Computed values

According to HSE06, a Mg atom occupying an Al lattice site paired with a Si atom occupying an Al lattice site (MgAl–SiAl) in α-aluminium oxide in R3̄c (charge +1, spin 1/2, about C1 symmetry, nucleus: O with 3 Al at 1.85 to 1.92 Å and 1 Mg at 2.09 Å, 2.68 Å from the atom with the most spin) has a PAW-sphere p spin population of the atom of 0.022 electrons.
According to rev-vdW-DF2, the reaction Rh(CH2CHCHCH2)(Cp)* → Rh(CH2CHCCH2)(Cp)* + H* on Rh(111) precovered with 1.9 (Cp) per nm² (1.57 nm² cell) (remark: this method missed its lab check on clean surfaces' barriers; DFT didn't follow the whole path; it binds differently on the clean surface) has a transition-state energy relative to that on the clean surface, both referenced to the gas phase of 1.25 eV.
According to HSE06, Ge on Zn's site in zinc-blende ZnSe in F-43m (net spin 0 μB at charge +2 and 1 μB at charge +1) has an offset ΔQ of the potential energy curve minima for charge states +2 and +1 of 3.14 amu^½ Å and a max. atomic displacement, +2/+1 of 0.15 angstrom.
According to r2SCAN+rVV10, the band of the rock of SiH2 bonded to two O (mixed with the bend of OH bonded to Ga and Si; one mode per cell) at the reacting site after the step O-SiH2(NHtBu)* + H2O → O-SiH2(OH)* + tBuNH2 (earlier: SiH2(NHtBu)2 binds at O-H and loses NHtBu as tBuNH2) on amorphous InGaZnO4 with 6.9 OH per nm² (1.2 nm² cell) (remark: one small patch, and a learned potential made the glass; the product may have lower forms) has a share of the assigned vibration in the band of 41 %.
At the r2SCAN+rVV10 level, rutile-type TiO₂ with 1 Y and 1 Sb substituted on the Ti sublattice per 16-formula-unit cell (lowest arrangement found, stress-free, space group Cm, the ideal rutile cell's axes a ≤ b) (remark: not checked against measurements; the rutile cell can't hold a distortion that may lower it) shows an a-axis length of 4.620 angstrom, a lattice constant b of 4.620 angstrom, a c lattice parameter of 3.001 angstrom, a formula-unit volume of 32.03 Å^3 and a largest cell-angle deviation Δθ_max from 90° of 0.5 deg.
According to rev-vdW-DF2, SiI₂CH₃/Mo₅Si₃(110) (Si-terminated) (remark: some starts fell apart, so it may be short-lived) has a nearest-neighbour Si_ads–Mo_surf distance of 2.50 angstrom, a nearest-neighbor distance from adsorbate Si to surface Si of 2.85 angstrom, a nearest-neighbour I_ads–Mo_surf distance of 2.90 angstrom, a C–H bond length in the adsorbate of 1.10 angstrom, a C–Si bond length in the adsorbate of 1.89 angstrom and a maximum Si-I bond length within the adsorbate of 2.65 angstrom.
According to PBE0-D3(BJ) on r2SCAN+rVV10 geometries, the reaction Se-Se + H2O → Se-OH + H-Se of one molecule with one Se-Se bond in As₂Se₃ with an amorphous structure (at one 2.36 Å bond picked as typical, with the attacked Se bonded to 1 Se and 1 As, and the leaving Se to 1 Se and 1 As at an angle of 108° to the bond) (remark: barely checked against measurements; a learned potential made the glass; probably about 0.2 eV too low, to judge by coupled cluster on molecules; the highest of 2 saddles) has an ETS (vs. free gas + empty glass) of 2.44 eV and an ETS − E(lowest state of the molecule beside the bond) of 2.79 eV.
According to binary-encounter-Bethe (BEB) theory on G0W0 levels//ωB97X-D3(BJ), gaseous HSCH2CH2SH (name: 1,2-ethanedithiol) (remark: not checked against measurements) has a 70 eV total electron ionisation (EI) cross-section of 14.1 Å², a 100 eV total electron ionisation (EI) cross-section of 13.4 Å², a 200 eV total electron ionisation (EI) cross-section of 10.2 Å², a 500 eV total electron ionisation (EI) cross-section of 5.75 Å² and a 1000 eV total electron ionisation (EI) cross-section of 3.43 Å².
At the rev-vdW-DF2//r2SCAN+rVV10 level, the etch reaction LaCl3(s) + HNMe2(g) → LaCl2(NMe2)(g) + HCl(g) of LaCl₃ bulk phase in P63/m (remark: only r2SCAN+rVV10 has a lab check's verdict) shows an overall ΔE per removed atom of 4.35 eV.
At the r2SCAN level, Fe on N's site in WN in Pm-3m shows a net Bader charge of iron of 0.57 e, an atomic magnetic moment of iron of 2.77 μ_B, an Ω_rel of 4.8 Å^3, a minimum Fe-N distance of 2.11 angstrom and a minimum Fe-W distance of 2.64 angstrom.
At the r2SCAN+rVV10 on rescaled rev-vdW-DF2 geometries level, outward migration of atomic carbon at the aluminum-terminated (110) surface of Al₃Ta (1.4 C atoms/nm², from its most stable site up to 2.15 Å deep to that on the surface) (remark: not checked against measurements) shows a ZPE-uncorrected overall barrier of 1.88 eV.
At the PBEsol level, iron cluster (n = 3) on a bare RuO₂(110) substrate (remark: the slab's magnetism may be an artefact; the same calculation in r2SCAN+rVV10 missed its lab check; reactions weren't searched for, so a lower one may exist) shows a relative energy of the surface-bond-cleaving geometry versus the lowest-lying intact geometry of -0.47 eV.
At the RPBE level, 4-atom rhenium cluster on the (111) surface of platinum (lowest form found, unreacted with the surface) (remark: the same calculation in r2SCAN+rVV10 missed its lab check) shows a cluster binding energy per atom vs. separated adatoms on the surface (positive = bound) of 0.94 eV, a ΔE for detaching one adatom to infinite separation on the surface of 1.54 eV, an energy per atom relative to the bulk metal of 1.58 eV, an Eb = (E_slab + n E_atom − E_cluster/slab)/n of 5.46 eV and a ΔE of fission into supported clusters of size 2 and 2 of 2.09 eV.
According to rev-vdW-DF2, the reaction AlH(CH3)2* → AlH(CH3)* + CH3* on Al/Co-terminated CoAl(110) precovered with 6.6 CH3 per nm² (0.91 nm² cell) (remark: this method missed its lab check on clean surfaces' barriers; the layer rearranges into a higher form than its reference, and a lower one may exist; the saddle has no imaginary mode on a rigid slab) has an activation energy from the adsorbed reactant of 1.16 eV and a reverse activation energy relative to the separately adsorbed products of 0.99 eV.
At the r2SCAN with half a core hole level, an O atom (neighbours Ga at 1.90 Å (which has 4 O), Ga at 1.93 Å (5 O), Ga at 2.01 Å (5 O), Zn at 2.05 Å (4 O); 2.34 Å from the defect) at an O vacancy (charge 0; the missing O was bonded to 1 In, 1 Ga and 2 Zn; nearest metals Zn at 1.7 Å, In at 1.7 Å, Zn at 1.8 Å, Ga at 2.4 Å and Ga at 3.6 Å) in amorphous In-Ga-Zn oxide (In:Ga:Zn = 1:4:1) (remark: such values missed their lab check; a learned potential made the glass) shows an O K-edge XANES onset shift (same atom, with defect minus without) of -0.52 eV and a change in oxygen K-edge X-ray absorption centroid energy from that of the same atom without the defect of -0.33 eV.
According to r2SCAN+rVV10 with HSE06 band edges + a polaron self-interaction correction, a Re atom occupying a Cd lattice site (ReCd) in CdTe (cadmium(II) telluride) (in the growth that favours it most, with chemical potentials relative to the elements of 0 eV for Re and -0.79 eV for Cd) (remark: not checked against measurements) has an E_form at the VBM (q = 0) of 3.99 eV.